DFT results

crystal; space group; functional; centroid of the occupied cobalt d states [eV]
Co2Ge3S3; R-3, #148; r²SCAN; -2.44